The (101) surface of YNiAl3 in Pnma was studied in the study of adsorption in HSE06 (starting from r²SCAN's structures), where its HSE06 adsorption energy of H equals -0.727 eV, its energy of adsorption of CO from the Heyd–Scuseria–Ernzerhof (HSE06) functional equals -2.21 eV and its HSE06-calculated ΔE_H* − ΔE_CO* equals 1.48 eV.
The (130) facet of YTi4N6 in Cmcm was studied in the study of adsorption in HSE06 (starting from r²SCAN's structures) (remark: at this coverage), where its HSE06 adsorption energy of H equals -0.618 eV.
Within the study of adsorption in HSE06 (starting from r²SCAN's structures), the (201) facet of Pd2Cu5 in C2/c is found to have a HSE06 adsorption energy of H of -0.29 eV, an energy of adsorption of CO from the Heyd–Scuseria–Ernzerhof (HSE06) functional of -1.202 eV and a HSE06-calculated ΔE_H* − ΔE_CO* of 0.91 eV.
The (0001) facet of Li3Ag3Sn in R3m was studied in the study of adsorption in HSE06 (starting from r²SCAN+rVV10's structures), where its HSE06 adsorption energy of H equals 0.19 eV.
The (121) facet of orthorhombic strontium hafnate in Pnma was studied in the study of adsorption in HSE06 (starting from r²SCAN's structures), where its HSE06 adsorption energy of H equals 0.666 eV.
The (001) facet of orthorhombic copper monotelluride was studied in the study of adsorption in HSE06 (starting from r²SCAN+rVV10's structures), where its HSE06 adsorption energy of H equals 0.73 eV, its energy of adsorption of CH3 from the Heyd–Scuseria–Ernzerhof (HSE06) functional equals 1.77 eV and its HSE06-calculated ΔE_H* − ΔE_CH3* equals -1.04 eV.
The (111) surface of antifluorite Rb2S in Fm-3m was studied in the study of adsorption in HSE06 (starting from r²SCAN+rVV10's structures) (remark: at this coverage), where its HSE06 adsorption energy of H equals 1.00 eV.
Within the study of adsorption in HSE06 (starting from r²SCAN+rVV10's structures), the (010) facet of AgMgInSe3 in Cm (remark: at this coverage) is found to have a HSE06 adsorption energy of H of 1.23 eV.
Within the study of adsorption in HSE06 (starting from r²SCAN's structures), the (101) surface of Pr3NbO7 in Cmcm is found to have a HSE06 adsorption energy of H of 0.35 eV.
The (131) surface of Sc3Hf3N5 in Cm was studied in the study of adsorption in HSE06 (starting from r²SCAN's structures) (remark: on one of two sides that nearly tie), where its HSE06 adsorption energy of H equals -0.657 eV.
Within the study of adsorption in HSE06 (starting from r²SCAN's structures), the (10-10) facet of NiCuSb2 in P-3m1 is found to have a HSE06 adsorption energy of H of 0.094 eV, an energy of adsorption of CO from the Heyd–Scuseria–Ernzerhof (HSE06) functional of -0.44 eV and a HSE06-calculated ΔE_H* − ΔE_CO* of 0.53 eV.
The (021) facet of Cu2NiO3 in Pmmn (slab: large) was studied in the study of adsorption in HSE06 (starting from r²SCAN's structures), where its HSE06 adsorption energy of H equals -1.114 eV.
The (110) facet of BaCu2Al3 in Cmcm was studied in the study of adsorption in HSE06 (starting from r²SCAN+rVV10's structures), where its HSE06 adsorption energy of H equals -0.483 eV.
Within the study of adsorption in HSE06 (starting from r²SCAN's structures), the (11-20) surface of CuPt-ordered GaAlAs2 in R3m is found to have a HSE06 adsorption energy of H of 0.67 eV.
Within the study of adsorption in HSE06 (starting from r²SCAN's structures), the (0001) facet of Ru2B3 in P63/mmc is found to have a HSE06 adsorption energy of H of -1.279 eV, an energy of adsorption of CO from the Heyd–Scuseria–Ernzerhof (HSE06) functional of -2.36 eV and a HSE06-calculated ΔE_H* − ΔE_CO* of 1.08 eV.
Within the study of adsorption in HSE06 (starting from r²SCAN's structures), the (001) facet of ditungsten boride in I4/mcm is found to have a HSE06 adsorption energy of H of -0.94 eV, a HSE06 adsorption energy of N of -2.32 eV and a hydrogen adsorption energy minus nitrogen adsorption energy with the HSE06 hybrid functional of 1.39 eV.
Within the study of adsorption in HSE06 (starting from r²SCAN's structures), the (101) facet of Y5NiS4 in C2/m is found to have a HSE06 adsorption energy of H of -1.06 eV, an energy of adsorption of CO from the Heyd–Scuseria–Ernzerhof (HSE06) functional of -2.288 eV and a HSE06-calculated ΔE_H* − ΔE_CO* of 1.23 eV.
The (100) facet of In2(TeO3)3 in Pnma was studied in the study of adsorption in HSE06 (starting from r²SCAN's structures), where its HSE06 adsorption energy of H equals 0.51 eV.
The (100) surface of Ag2CdSiSeS3 in Pmn21 (slab: large) was studied in the study of adsorption in HSE06 (starting from r²SCAN's structures) (remark: at this coverage), where its HSE06 adsorption energy of H equals 0.87 eV.
The (100) facet of Na2CuP in Cmcm was studied in the study of adsorption in HSE06 (starting from r²SCAN's structures) (remark: at this coverage), where its HSE06 adsorption energy of H equals 0.91 eV.
The (100) facet of ordered MgTe0.8S0.2 in I-4m2 was studied in the study of adsorption in HSE06 (starting from r²SCAN+rVV10's structures), where its HSE06 adsorption energy of H equals 1.78 eV.
Within the study of adsorption in HSE06 (starting from r²SCAN+rVV10's structures), the (110) facet of chalcopyrite magnesium germanium phosphide is found to have a HSE06 adsorption energy of H of -0.22 eV.
The (101) facet of Hf2Ni3Si4 in Cmce was studied in the study of adsorption in HSE06 (starting from r²SCAN's structures), where its HSE06 adsorption energy of H equals -0.85 eV, its energy of adsorption of CO from the Heyd–Scuseria–Ernzerhof (HSE06) functional equals -1.564 eV and its HSE06-calculated ΔE_H* − ΔE_CO* equals 0.72 eV.
The (100) facet of SrCaSi in Pnma (slab: large) was studied in the study of adsorption in HSE06 (starting from r²SCAN's structures) (remark: at this coverage), where its HSE06 adsorption energy of H equals 0.19 eV.
Within the study of adsorption in HSE06 (starting from r²SCAN's structures), the (11-1) facet of CuSn2Sb3 in Cc (remark: at this coverage) is found to have a HSE06 adsorption energy of H of -0.01 eV.
The (110) facet of Sc2MoO6 in P42/mnm was studied in the study of adsorption in HSE06 (starting from r²SCAN's structures), where its HSE06 adsorption energy of H equals -0.53 eV.
Within the study of adsorption in HSE06 (starting from r²SCAN's structures), the (110) facet of B2 ScCu in Pm-3m is found to have a HSE06 adsorption energy of H of -0.93 eV, a HSE06 adsorption energy of N of -2.18 eV and a hydrogen adsorption energy minus nitrogen adsorption energy with the HSE06 hybrid functional of 1.24 eV.
Within the study of adsorption in HSE06 (starting from r²SCAN's structures), the (102) facet of ordered Hf1.5Zr0.5N in Pm is found to have a HSE06 adsorption energy of H of -1.53 eV.
Within the study of adsorption in HSE06 (starting from r²SCAN+rVV10's structures), the (130) surface of Ba2MgP2 in Cmc21 is found to have a HSE06 adsorption energy of H of 0.46 eV.
The (010) facet of Cs2Ag2ZrTe4 in C222 was studied in the study of adsorption in HSE06 (starting from r²SCAN+rVV10's structures), where its HSE06 adsorption energy of H equals 1.47 eV.
The (210) facet of TaCo2B3 in Pnma was studied in the study of adsorption in HSE06 (starting from r²SCAN's structures), where its HSE06 adsorption energy of H equals -0.76 eV.
Within the study of adsorption in HSE06 (starting from r²SCAN's structures), the (31-2) facet of YZr4N4 in C2/m is found to have a HSE06 adsorption energy of H of -0.72 eV, a HSE06 adsorption energy of Cl of -2.50 eV and a hydrogen adsorption energy minus chlorine adsorption energy with the HSE06 hybrid functional of 1.77 eV.